Simulation summary

At the ωB97X-D3(BJ) level, the gas-phase insertion BCl3 + SiHCl → BCl2SiHCl2 shows a partial charge on the product's boron atom (Hirshfeld scheme) of 0.06 e and a partial charge on the product's silicon atom (Hirshfeld scheme) of 0.27 e.
According to r2SCAN meta-GGA, a chlorine interstitial defect in pentatitanium trisilicide [P6_3/mcm] (ground-state configuration, Cl adjacent to 6 Ti, Cl2 gas as the Cl reservoir) (remark: not checked against measurements) has a solution energy E_sol excluding zero-point energy of -1.75 eV and a zero-point-corrected energy of solution ΔE_sol of -1.71 eV.
At the r²SCAN ΔSCF level, a Zr atom (bonded to 5 O at 2.08 to 2.18 Å, 1 F at 2.24 Å and 1 N at 2.73 Å; bonded to the added F; 2.7 Å into the amorphous ZrO2 from the electrode's outer plane) at F on O's site (1.9 Å into the amorphous ZrO2 from the electrode's outer plane) in a stack of TiN(001)/a-ZrO2/TiN(001) MIM structure with 5.2 added oxygen atoms per nm² (remark: atoms' shifts narrowly missed their lab check; one small model of the interface; a final state screened by an electron from the metal, up to 1 eV under the poorly screened one) shows a Zr 3d core-level shift relative to the same atom in the defect-free structure of 0.16 eV.
According to rev-vdW-DF2, an isolated zinc adatom on Ru(0001) at full hydrogen coverage of the fcc hollows (remark: the same calculation in r2SCAN+rVV10 missed its lab check on metal adatoms) has an Ead, free-atom reference (negative for exothermic adsorption) of -0.316 eV.
At the HSE06 on r²SCAN geometries level, a Zn atom (bonded to 4 O; 3.68 Å from the defect) (the lower in coupling of 2 such) at interstitial H (charge +1; as a hydroxyl; nearest metals Zn at 2.4 Å, Zn at 2.5 Å, Zn at 2.5 Å, Zn at 2.7 Å and In at 3.2 Å) in amorphous In-Ga-Zn-O (In:Ga:Zn = 1:1:4) (remark: such values missed their lab check; a learned potential made the glass; the sign means little, as η is near 1) shows a C_Q(⁶⁷Zn) of -14.9 MHz.
At the r²SCAN+rVV10 level, the reaction SiH2Br2(g) → SiH2Br* + Br* (dissociative adsorption; SiH2Br goes to the Ge rest atom and Br to the Ge adatom) at an adatom and the nearest rest atom (bare Ge and bare Ge) on clean Ge(111)-(2×2) adatom reconstruction (A = 1.66 nm² per surface cell) shows a d(Si–Ge) at the TS (bond formed) of 2.76 angstrom, a d(Br–Ge) at the TS (bond formed) of 2.95 angstrom, a d(Si–Br) at the TS (bond cleaved) of 2.41 angstrom and a lower-bound estimate of the transition structure's imaginary frequency of 84 cm⁻¹.
According to CCSD(T)//ωB97X-D3(BJ), the gas-phase dissociative electron attachment e⁻ + GeCl3(OEt) → GeCl2(OEt)⁻ + Cl (remark: not checked against measurements) has a 0 K thermochemical threshold energy of 0.42 eV.
At the HSE06-D3(BJ)//r²SCAN+rVV10 level, the reaction Mg* + 2 Cl* + Htfac(g) → Mg vacancy + MgCl(tfac)(g) + HCl(g) (tfac = trifluoroacetylacetonate) at a top Mg atom (originally bonded to 5 Cl) on MgCl2(10-14) (1.56 nm² cell) (remark: r2SCAN+rVV10 missed its lab check on which materials etch) shows an overall reaction energy, normalised to the number of atoms removed of 2.85 eV.
According to ωB97M-V//r²SCAN+rVV10, adsorbed XeF2 on the hydroxylated (001) surface of monoclinic HfO2, with 7.6 bridging OH groups per nm² (molecular adsorption, coverage 0.95 nm⁻²) (remark: not checked against measurements; at best metastable, as a reacted form is lower in r2SCAN+rVV10) has an adsorption energy E_ads (negative = exothermic) of -0.83 eV.
According to r2SCAN meta-GGA, cleavage on the (101) plane of SnO2 [P42/mnm] (rutile-type structure) (remark: this method missed its lab check; leaves out plastic flow and lattice trapping) has a minimum Griffith mode-I fracture toughness over crack-front directions of 0.99 MPa m^0.5 and a Griffith fracture toughness K_Ic (max. over crack front orientations) of 1.02 MPa m^0.5.
According to TASK, interstitial H near the interface of Al2O3 on cation-terminated In0.5Ga0.5As(001) (4.4 Å into the amorphous Al2O3 from interface 1, the upper cation-terminated (001) face of In0.5Ga0.5As against Al2O3, bonded to 1 O at charge +1, bonded to 1 Al at charge -1) (remark: one site in one model; not converged with the cell's size; its depth differs with its charge; the same calculation in HSE06 missed its lab check) has an effective Hubbard correlation energy U of the defect at charge 0 of -4.40 eV.
At the r2SCAN meta-GGA level, cleavage on the (100) plane of ZrSi2 [Cmcm] (C49 structure, axes c < a < b, a cut that shares one atomic plane's atoms between the two sides, with 1 Zr and 1 Si per cell outermost on one side and 1 Zr and 3 Si per cell on the other) (remark: r2SCAN probably overstates the clean faces' magnetism; this cut was chosen for its relaxed work, and a flat one may break fewer bonds) shows a cohesive stress at a rigid separation of 1.4 Å of 15.9 GPa, a cohesive stress at a rigid separation of 1.9 Å of 9.89 GPa, a cohesive stress at a rigid separation of 2.6 Å of 3.75 GPa and a cohesive stress at a rigid separation of 3.6 Å of 1.55 GPa.
According to LAK on r²SCAN geometries, a Ga atom (bonded to 5 O; 3.22 Å from the defect) at an O vacancy holding one H (charge +1; as H on metal; the missing O was bonded to 2 Ga and 1 Zn; nearest metals Ga at 1.7 Å, Zn at 2.0 Å, Ga at 2.5 Å, Ga at 2.8 Å and Ga at 3.2 Å) in non-crystalline Ga-Zn oxide of metal composition Ga:Zn = 5:1 (remark: such values missed their lab check; a learned potential made the glass) has a nuclear quadrupole coupling constant C_Q of ⁷¹Ga of 10.1 MHz.
According to DFT (PBEsol), equiatomic iron-cobalt [Pm-3m] (under uniaxial tension along [111], all other stress components relaxed) has an energy relative to the unstrained structure at 15% tensile strain of 171.7 meV atom⁻¹ and an energy relative to the unstrained structure at 17.5% tensile strain of 216.9 meV atom⁻¹.
According to r2SCAN meta-GGA, an added Hf atom in a-Ta75Si25 (atom relaxed after insertion at the largest voids, unweighted mean over sites) (remark: a learned potential made the glass) has a q_Bader(Hf) at the lowest-barrier saddle point of 0.86 e, a Bader atomic volume of Hf at the saddle point of the lowest-barrier jump of 14.9 Å3, an atomic magnetic moment of Hf at the saddle of the minimum-barrier hop of 0 μ_B and a shortest interatomic distance to Hf at the saddle point of the minimum-barrier jump of 2.55 angstrom.
At the r2SCAN meta-GGA level, H interstitial at the C-core 30° Shockley partial dislocation in silicon carbide [F-43m] (Burgers vector 1/6⟨112⟩, line along ⟨110⟩, glide plane (111), core structure: glide set, with its core atoms paired along the line, one defect per 12.3 Å of line) shows a distance between hydrogen and its closest atom in the bulk, charge +1 of 1.11 angstrom and a net charge on the hydrogen atom from Löwdin population analysis, for the bulk defect with total charge +1 of 0.27 e.
According to rev-vdW-DF2, bond scission in adsorbed SiCl2CH2CHCH2 yielding SiClCH2CHCH2* + Cl* on the Ni/Si termination of NiSi(010) (Miller indices for b < a < c) (remark: this method missed its lab check) has a forward barrier Ea,fwd, referenced to the adsorbed reactant of 0.28 eV.
At the LAK on r²SCAN geometries level, an O atom (bonded to 2 Ga and 1 Zn; 3.52 Å from the defect) at interstitial H (charge -1; as H on metal; nearest metals Zn at 1.7 Å, Ga at 1.8 Å, In at 2.6 Å, Ga at 3.0 Å and Zn at 3.0 Å) in amorphous In-Ga-Zn-O (In:Ga:Zn = 2:1:3) (remark: such values missed their lab check; a learned potential made the glass; usually not the lowest form at this charge) shows a C_Q(¹⁷O) of 3.74 MHz.
At the PBEsol ΔSCF on r²SCAN+rVV10 geometries level, an O atom (bonded to Mo; one of 2 alike) of intact adsorbed MoO2Cl2 on AlN(10-10), with one F on each top Al and one H on each top N (θ = 1.08 nm⁻²) (remark: its lab check passed, but had no case like this) shows an O 1s binding energy (referenced to the vacuum level of the adsorbate-free surface, calibrated to one measured line) of 537.11 eV.
At the HSE06 on r²SCAN geometries level, an O atom (bonded to 3 In; 2.89 Å from the defect) at an O vacancy holding one H (charge +1; as H on metal; the missing O was bonded to 1 In and 2 Ga; nearest metals Ga at 1.9 Å, Ga at 1.9 Å, In at 2.4 Å, In at 3.4 Å and Ga at 3.5 Å) in non-crystalline In-Ga oxide of metal composition In:Ga = 1:1 (remark: such values missed their lab check; a learned potential made the glass) shows a C_Q(¹⁷O) of 6.23 MHz.
According to HSE06 + transition-state theory with r²SCAN prefactors, interstitial hydrogen in amorphous gallium tin zinc oxide (Ga:Sn:Zn = 1:2:4) (mean across sites) (remark: a learned potential made the glass; not checked against measurements) has a log₁₀ Γ (Γ in s⁻¹), minimum-barrier O-to-O proton hop, charge +1, T = 100 °C of 4.2, a log₁₀ Γ (Γ in s⁻¹), minimum-barrier O-to-O proton hop, charge +1, T = 250 °C of 6.8 and a log₁₀ Γ (Γ in s⁻¹), minimum-barrier O-to-O proton hop, charge +1, T = 400 °C of 8.2.
According to DFT (PBEsol), the band of the O-H stretch of weakly hydrogen-bonded OH bonded to three La (the lower in wavenumber of 2 such; one mode per cell) at the reacting site before the step O-H* + O-HfCl3* → (O)2HfCl2* + HCl (earlier: HfCl4 binds at O-H and loses Cl as HCl) on hydroxylated hexagonal La2O3(0001) with 10.0 × 10¹⁴ OH per cm² (in-plane cell area of 1.2 nm²) (remark: not checked against measurements; one of several forms of this termination) has an infrared intensity per cell for polarization perpendicular to the surface of 39 km/mol.
At the RPBE//rev-vdW-DF2 level, the reaction Si2H6* → 2 SiH3* on Si-terminated tetragonal WSi2(112) precovered with 9.6 CO per nm² (in-plane cell area 1.24 nm²) (remark: the surface itself rearranges; the layer rearranges into a lower form than its reference; an adsorbed state may be short-lived; the layer has a lower arrangement that the search missed; the saddle has no imaginary mode on a rigid slab; counts from the reactant's rearranged layer; the top may be too high, as its layer is in a higher form than the reactant's; the search may have missed a lower arrangement of the layer; may include a further rebuilding of the surface; the layer is metastable; DFT didn't follow the whole path; the reactant is unbound in this method, so this means little) shows a forward barrier Ea,fwd, referenced to the adsorbed reactant of 2.20 eV.
At the ωB97X-D3(BJ) level, the reactant complex of the gas-phase ligand exchange PtH(CH3)2Cp + AlH3 → PtH2(CH3)Cp + AlH2(CH3) (multiplicity: singlet) shows an entropy relative to the separated reactants at 298 K and 1 bar of -155.8 J/(mol K), an internuclear distance R(Pt–Al) of the additional bond between the two reactant fragments of 2.79 angstrom, a Mayer bond index of the additional Pt–Al bond joining the two reactants of 0.30, an internuclear distance R(H–Al) of the additional bond between the two reactant fragments of 2.03 angstrom, a Mayer bond index of the additional H–Al bond joining the two reactants of 0.18 and a Hirshfeld fragment charge (first reactant) of 0.34 e.
According to HSE06-D3(BJ)//r²SCAN+rVV10, the reaction Si2H6(g) → SiH3* + SiH3* (dissociative adsorption; SiH3 goes to the Ge atom and SiH3 to the Ga atom) at the two atoms of one dimer (bare Ge and bare Ga) on Ge(001)-(2×1) with all other surface sites capped by H (A = 2.56 nm² per surface cell) (remark: r2SCAN+rVV10 missed its lab check on barriers; its electronic state is in doubt) has a reverse barrier height Eb,rev of 1.25 eV.
At the r²SCAN molecular dynamics level, one impact of a neutral 25 eV F atom on rearranged form of amorphous SiO2 with F (incident along the normal, on a line that passes 0.56 Å from F 1.4 Å below the top and 0.92 Å from Si 2.3 Å below the top, slab at 0 K, depths below the host's highest atom, negative above it) (remark: the slab is thin for this impact; one trajectory, not a mean; a learned potential made the glass) shows a depth coordinate of the projectile at time 0.6 fs of -1.40 angstrom, a depth coordinate of the projectile at time 4.5 fs of -0.77 angstrom, a depth coordinate of the projectile at time 8.5 fs of -0.15 angstrom, a depth coordinate of the projectile at time 13.8 fs of 0.55 angstrom, a depth coordinate of the projectile at time 21.3 fs of 0.95 angstrom and a depth coordinate of the projectile at time 29.9 fs of 1.23 angstrom.
At the ωB97M-V/SMD//B3LYP-D4 level, the second intermediate in the aqueous cleavage of the Ge-O bond of Ge(OH)3-OSiH3 (a cluster model of SiGe's oxide) by HF (1 further explicit water, etchant at 1 mol/L, associative path; at this point: adduct) shows a WBI(Ge–O_leaving) of 0.36, a q_IAO(central Ge) of 1.78 e, an IAO atomic charge on the departing O atom of -0.83 e and a Wiberg bond order (WBO) of the new germanium–fluorine bond of 0.52.
At the r2SCAN meta-GGA level, a Ga atom (bonded to 4 O at 1.81 to 1.88 Å) (the lower in coupling of 2 such) in non-crystalline In-Ga oxide of metal composition In:Ga = 1:5 (quenched sample no. 8, free of defects) (remark: such values missed their lab check; a learned potential made the glass) shows a nuclear quadrupole coupling constant C_Q of ⁷¹Ga of 13.4 MHz and an asymmetry ηQ of the quadrupole coupling tensor of 0.10.
At the HSE06 hybrid DFT level, phosphorus on the silicon site next to phosphorus on the silicon site in hafnon (hafnium silicate) (charge -1, spin 1/2, about C1 symmetry, nucleus: Hf with 8 O at 2.11 to 2.34 Å, 3.78 Å from the atom with the most spin) (remark: this charge is never the stable one) shows a spin-up minus spin-down electron count in the atom's Voronoi cell of 0.018 electrons, a net p-electron spin within the atom's projector augmented-wave sphere of 0.001 electrons and an integrated d spin density inside the atomic PAW sphere of 0.017 electrons.
At the HSE06 on r²SCAN geometries level, a Zn atom (bonded to 3 O at 1.87 to 1.99 Å) in amorphous In-Ga-Zn oxide (In:Ga:Zn = 1:1:2) (defect-free, quenched sample 7) (remark: such values missed their lab check; a learned potential made the glass) shows a C_Q(⁶⁷Zn) of 50.4 MHz.
According to RPBE//r²SCAN+rVV10, the reaction Hf(HCOO)2* + 2 F* → Hf vacancy + HfF2(HCOO)2(g) at a top Hf atom (originally bonded to 6 F; already out on the surface, 6.3 Å from its lattice site) on fluorinated m-HfO2(-111), F areal density 18.3 × 10¹⁴ cm⁻² (on a reconstructed surface, cell area 1.31 nm²) (remark: not checked against measurements; includes a rearrangement of the surface; the surface has many rebuilt forms, and lower ones may exist; the surface is metastable, as it has a lower form) has a desorption energy of the volatile etch product of 0.07 eV.
According to PW6B95-D3(BJ)//ωB97X-D3(BJ), the gas-phase protolysis Ga(CH3)3 + HBr → Ga(CH3)2Br + CH4 (remark: the same calculation in ωB97M-V missed its lab check on activation energies) has an enthalpic barrier at 298 K from infinitely separated reactants along the singlet reaction path of 9.1 kJ/mol.